With r2SCAN+rVV10, we obtain for SiH3(NiPr2) adsorbed on hydroxylated α-Al2O3(0001), with 15.3 bridging OH per nm² (coverage 0.73 per nm², intact) an E_def,surf of 0.01 eV, a deformation energy of the adsorbate of 0.01 eV, an interaction energy between the distorted adsorbate and distorted surface of -0.70 eV and a nonlocal dispersion contribution to the adsorption energy of -0.43 eV.

With r2SCAN molecular dynamics, we obtain for one impact of a neutral 25 eV Ar atom on initially bare Si(100), with buckled dimers (p(2×2)), after adding 13.5 F per nm² (incident along the normal, on a line that passes 0.72 Å from F 1.0 Å above the top and 1.81 Å from Si 0.2 Å below the top, slab at 0 K) (remark: not checked against measurements; one trajectory, not a mean) a kinetic energy of the reflected argon atom of 1.18 eV, a reflected Ar energy as a percentage of its incident energy of 4.7 %, an exit angle of the scattered Ar from the surface normal of 41 deg and a deflection angle of the reflected Ar from its incoming direction of 139 deg.

Calculations on an isolated slab with 8 metal-atom layers built from bulk P42/nmc Hf₀.₅Zr₀.₅O₂ in the (112) orientation (indices defined for lattice constants 3.6, 3.6, 5.2 Å, hafnium and zirconium occupying alternate planes, double-sided adsorption with 1 HF per side in a 37 Å² cell) with r2SCAN on r2SCAN+rVV10 geometries (remark: not checked against measurements; it may have no barrier to the lower form; sensitive to the arrangement of H; only metastable) yield a vacuum-level difference ΔE_vac between the two sides (absolute value) of 0.10 eV.

Calculations on Arᵢ in zinc-blende GeSi with DD-RSH-CAM (remark: a lower state may be missing; this method missed its lab check) yield a single stable charge state of the dopant of 0.00 e.

With DFT-HSE06, we obtain for Sc_{Zr} in ferroelectric orthorhombic ZrO₂ a d_min(Sc–O), q = +1 of 2.01 Å, an off-center displacement of Sc (charge state +1) of 0.30 Å, a d_min(Sc–O), q = -1 of 2.07 Å and an off-center displacement of Sc (charge state -1) of 0.03 Å.

With HSE06-D3(BJ)//r2SCAN+rVV10, we obtain for the reaction O-H* + Ru(EtCp)2 → O-Ru(EtCp)* + EtCpH (Ru(EtCp)2 = bis(ethylcyclopentadienyl)ruthenium) at a full inhibitor layer of hexamethyldisilazane (bound by SiMe3(NHSiMe3) + H* → SiC3H9* + SiC3H11N; 0.7 per nm²) on methylated a-SiO₂ (SiOCH model) with 2.8 Si-CH₃ and 1.4 OH per nm² (1.45 nm² supercell) (remark: not checked against measurements; one patch of a glass that a learned potential made; the slab may have a lower form) a transition-state energy relative to the separated reactants of 1.85 eV, a barrier height measured from the adsorbed state of 2.69 eV, a transition-state energy difference between the inhibited and uninhibited surfaces (inhibited − uninhibited, each at its best site) of 0.61 eV, a reaction energy before product desorption, relative to the separated reactants of 1.09 eV and a reaction energy to the fully separated products, referenced to the separated reactants of 2.53 eV.

With HSE06 on r2SCAN geometries, we obtain for an O atom (bonded to 3 In; 3.61 Å from the defect) at an O vacancy holding one H (charge +1; as H on metal; the missing O was bonded to 1 In and 2 Ga; nearest metals Ga at 2.1 Å, Ga at 2.5 Å, In at 3.1 Å, Ga at 3.2 Å and Ga at 3.6 Å) in amorphous ternary oxide containing indium and gallium in a mole ratio of 2 to 1 (remark: such values missed their lab check; a learned potential made the glass) a ¹⁷O C_Q of 4.55 MHz.

With HSE06 on r2SCAN geometries, we obtain for a Ga atom (bonded to 4 O at 1.83 to 1.88 Å) in low-density a-InGaZnO₄ model with ρ = 5.53 g·cm⁻³ (quenched, defect-free, sample ID 7) (remark: such values missed their lab check; a learned potential made the glass) a nuclear quadrupole coupling constant C_Q of ⁷¹Ga of 18.3 MHz.

With r2SCAN+rVV10 on rescaled rev-vdW-DF2 geometries, we obtain for one Mg atom in Ru(10-10) (substitutional site, top surface layer) (remark: the same calculation in rev-vdW-DF2 missed its lab check on pure metals) a substitutional energy of Mg at the Ru site (μ_Mg and μ_Ru from the pure solids) of -1.20 eV and a seg. energy (ref. like site at depth 4.6 Å, negative favors this site) of -1.87 eV.

Calculations on B on O's site in HfO2 (P42/nmc) with DFT-HSE06 yield a d_min(B–O), q = +5 of 1.47 Å, an off-center displacement of B (charge state +5) of 2.20 Å, a d_min(B–Hf), q = -3 of 2.10 Å and an off-center displacement of B (charge state -3) of 0.24 Å.

With RPBE, we obtain for pseudomorphic Pd on Ag(110) (remark: the same calculation in r2SCAN+rVV10 missed its lab check on wetting) a binding energy per atom of the first monolayer relative to free atoms (positive = bound) of 2.85 eV and an E_buried − E_overlayer per film atom, for the first monolayer under the top substrate layer of -0.31 eV.

With CCSD(T)//PBE0-D3(BJ), we obtain for the gas-phase reaction PH2(iBu) → PH + isobutane (remark: not checked against measurements; the products need a change of spin) a one-step enthalpic barrier at 298 K of 254.5 kJ/mol.

Calculations on gaseous SMe (name: methanethiyl radical) with PBE0-D3(BJ)//ωB97X-D3(BJ) (remark: not checked against measurements) yield a vertical IE of 9.18 eV, an electron affinity at the fixed neutral geometry of 1.66 eV and a vertical photodetachment energy of the anion of 1.73 eV.

With DFT-r2SCAN, we obtain for Na interstitial in a-TiSi₂O₆ (Fermi level at the middle of the band gap) (remark: not checked against measurements; a learned potential made the glass) a q of the most stable charge state of 1 e.

With CCSD(T)//ωB97X-D3(BJ), we obtain for vapor-phase GaBr₃(CO) splitting into neutral GaBr₃ and CO fragments (remark: not checked against measurements) a bond dissociation energy D_0 of 0.25 eV.

With optB88-vdW//r2SCAN+rVV10, we obtain for MoOF4 adsorbed on wurtzite CoO(0001) with 5.7 bridging OH per nm² (a model of native cobalt oxide) (1.40 nm² supercell) (remark: not checked against measurements; includes a rearrangement of the surface; this method nearly closes the oxide's gap) an adsorption energy for molecular (undissociated) adsorption, negative if favorable of -2.74 eV.

Calculations on Bi_Mo at the 1/2⟨111⟩ screw dislocation in cubic Mo (Im-3m) (b = 1/2⟨111⟩, line direction ⟨111⟩, defect spacing of 8.1 Å along the line) with DFT-PBEsol yield a nearest-neighbor distance of Bi in the bulk of 2.79 Å and a Löwdin atomic charge on Bi (bulk) of -0.02 e.

Calculations on vapor-phase C₂F₅ splitting into neutral CF₃ and CF₂ fragments (parent molecule: pentafluoroethyl radical) with PBE0-D3(BJ)//ωB97X-D3(BJ) (remark: not checked against measurements) yield a bond dissociation energy D_0 of 2.58 eV.

Calculations on a van der Waals stack of 5 WSe₂ sheets in the order AbA, CaC, AcA, CbC, BcB (stacking written from the bottom layer up, anion sites capitalized) with DFT (LDA) (remark: not checked against measurements) yield a lattice constant (fixed at the monolayer value) of 3.252 Å, an out-of-plane potential difference (top minus bottom, in vacuum) of 1.1 mV and an out-of-plane polarization P_2D (positive upward) of 0.010 pC/m.

With r2SCAN + Landauer transport, we obtain for B at the Σ11 [1-10] symmetric tilt grain boundary with (113) boundary plane in fcc Ir (at interstitial sites, 1.17 atoms nm⁻² of solute) (remark: this method missed its lab check on pure metals' clean boundaries; may not be converged) an additional specific resistance due to the solute of 0.001 fΩ m², a specific resistance of 0.285 fΩ m², a mean electron reflectance of 36.8 % and a ballistic Landauer conductance per unit area of 1.288 ×10¹⁵ S/m².

With DFT-HSE06, we obtain for interstitial H in C (Fd-3m) (in its lowest form at each charge) a Fermi level above EV at which the stable charge state changes between 0 and -1, for a hydrostatic volume change of -1.5% of 3.971 eV, a Fermi level above EV at which the stable charge state changes between 0 and -1, for a hydrostatic volume change of +1.5% of 3.931 eV, a thermodynamic transition level 0/-1 above the valence band edge for -2% biaxial strain on (001), in the most stable defect orientation of 3.840 eV, a thermodynamic transition level 0/-1 above the valence band edge for +2% biaxial strain on (001), in the most stable defect orientation of 3.636 eV, a defect level E(0/-1) − Ev in the most stable orientation, uniaxially stressed along [110] to -1% strain of 3.884 eV and a defect level E(0/-1) − Ev in the most stable orientation, uniaxially stressed along [110] to +1% strain of 3.847 eV.

Calculations on polar orthorhombic ZrO₂ (space group 29) with a cation-site Ti fraction of 6.25% ((111)-oriented film at 0% epitaxial strain, biaxial, one Zr₃₀Ti₂O₆₄ special quasirandom structure, uniform switching through the t-phase) with DFT-PBEsol (remark: not checked against measurements) yield a switching barrier Eb of 37.4 meV per formula unit, an energy of the polarization-reversed state with respect to the starting state, for a fixed dopant arrangement of 2.4 meV per formula unit and a spontaneous polarisation along c, taken as half the switched charge of 53.9 μC/cm2.

Calculations on oxygen interstitial in an amorphous Al₂O₃ capacitor stack with W(110) electrodes (1.5 Å from the outermost atomic plane of the electrode at interface 2, 8.8×10¹³ cm⁻²) with DFT-HSE06 (remark: one site in one model; unstable Bader basins) yield a Bader electrons gained by the electrode from the defect of -1.13 and a Bader partial charge of O of -1.39 e.

Calculations on removal of a neutral OH fragment from MoO₂(OH)⁺ in vacuum to leave MoO₂⁺ with ωB97M-V//ωB97X-D3(BJ) (remark: not checked against measurements) yield a 0 K dissociation energy of 4.44 eV.

Calculations on the gas-phase reaction Ti(C5Me5)(OtBu)3 → Ti(C5Me5)(OH)(OtBu)2 + Me2C=CH2 with ωB97M(2)//PBE0-D3(BJ) (remark: not checked against measurements) yield a one-step enthalpic barrier at 298 K of 226.4 kJ/mol.

With ωB97X-D3(BJ), we obtain for gaseous IrCp2⁺ (singlet, cation of: bis(cyclopentadienyl)iridium) a Hirshfeld charge q(Ir) of 0.27 e and a Hirshfeld charge per Cp ligand of 0.37 e.

Calculations on oxygen vacancy in amorphous Ga–Zn–O (Ga:Zn = 1:2) (N = 156 atoms, sample 1, EF − E_CBM = 0, with respect to ½O₂) with HISS (remark: a learned potential made the glass; not checked against measurements) yield an E_form (q = +2, most stable site) of 3.76 eV and an E_form (q = 0, most stable site) of 3.11 eV.

Calculations on the Ge + Ge system (two neutral atoms in free space) (lowest-energy state found, with respect to the isolated atoms) with scalar-relativistic MP2 (remark: not checked against measurements) yield an energy relative to the separated atoms at R = 0.7 Å of 529.2 eV, an energy relative to the separated atoms at R = 0.8 Å of 296.6 eV, an energy relative to the separated atoms at R = 0.9 Å of 170.2 eV, an energy relative to the separated atoms at R = 1 Å of 101.4 eV, an energy relative to the separated atoms at R = 1.1 Å of 62.14 eV and an energy relative to the separated atoms at R = 1.2 Å of 38.57 eV.

Calculations on an O atom (bonded to 1 In, 1 Ga and 2 Zn; 3.28 Å from the defect) at an O vacancy (charge 0; the missing O was bonded to 1 In, 1 Ga and 1 Zn; nearest metals Ga at 1.4 Å, Zn at 1.5 Å, In at 2.8 Å, Ga at 3.3 Å and Zn at 3.5 Å) in In-Ga-Zn oxide (amorphous, 1:1:4 metal atomic ratio) with DFT-r2SCAN (remark: not checked against measurements; a learned potential made the glass; with the core hole its sign may differ) yield an initial-state oxygen 1s core-electron binding energy minus its mean value in the film without defects of 0.35 eV and an initial-state contribution to the O 1s binding energy shift, referenced to the same atom with no defect present of -0.03 eV.

Calculations on the reaction N-SiH2Cl* + N2H4 → N-SiH2(NHNH2)* + HCl (co-reactant's ligand exchange; following N-H* + SiH2Cl2 → N-SiH2Cl* + HCl; the grafted Si is bonded to one NH of the surface) on β-Si₃N₄(0001) with mixed NH₂ (6.0 per nm²) and NH (6.0 per nm²) termination (1.50 nm² surface cell) with rev-vdW-DF2//r2SCAN+rVV10 (remark: not checked against measurements; other bonds change too) yield a reaction energy with both reactants and products at infinite separation of 0.47 eV, an energy of reaction from isolated reactants to adsorbed products, before any product desorbs of -0.53 eV and a desorption energy of the gaseous product of 0.99 eV.

Calculations on the acid ionization [Ga(C₆H₅O₇)(H₂O)₃](aq) ⇌ H⁺(aq) + [Ga(C₆H₅O₇)(OH)(H₂O)₂]⁻(aq) (ligand, in any protonation state: citrate) with r2SCAN-D4/SMD//B3LYP-D4 with no outer waters and a literature proton hydration energy (remark: the same calculation in ωB97M-V/SMD missed its lab check; the method's mean absolute error on like measurements is 4.0 log units) yield an acid ionization constant (pK_a) at 25 °C of 3.1.

Calculations on strontium-doped tetragonal HfO₂ (space group P42/nmc) with Sr on 3.12% of its cation sites and compensating vacancies on 1.56% of its O sites (epitaxially strained to the (001) plane of the polar phase at -2% biaxial strain, in its own lowest-energy orientation, single Hf₃₁SrO₆₃ SQS) with HSE06 on r2SCAN+rVV10 geometries (remark: not checked against measurements; the tetragonal cell is distorted, and is tetragonal only on average) yield a calculated band gap Eg (counting any defect levels) of 5.99 eV.